First-principles data

Q: What does B3LYP-D4/C-PCM with no outer waters give for aqueous-phase [CrO$_{2}$F$_{3}$]− (trigonal bipyramidal, S = 0)?
A: The shortest bond length from Cr to F is 1.818 Å, the longest bond length from Cr to F is 1.841 Å and the bond length from Cr to oxo is 1.565 Å.

Q: What does B3LYP-D4/C-PCM with no outer waters give for the CrO$_{2}$F$_{4}$²⁻ ion in water solution (octahedral, spin multiplicity 1)?
A: The shortest bond length from Cr to F is 1.863 Å, the longest bond length from Cr to F is 1.992 Å and the bond length from Cr to oxo is 1.584 Å.